At the r2SCAN ΔSCF on r2SCAN+rVV10 geometries level, a Si atom (in I3Si; bonded to 3 I, and to O of the surface) of reacted SiI4 (split into I3Si (on Hf and O) and I (on Hf)) on clean (-111)-oriented monoclinic HfO₂ surface (at a coverage of 0.76/nm²) (remark: not checked against measurements; other products may be lower) shows a XPS chemical shift of Si 2p3/2 vs. Si bonded to 4 I in SiI₄(g) of -0.69 eV, an initial-state term of ΔEB(Si 2p3/2) relative to Si attached to 4 I in SiI₄ gas of 0.00 eV and a final-state relaxation contribution to the Si 2p3/2 chemical shift from silicon bonded to 4 iodine atoms in the free SiI₄ molecule of -0.69 eV.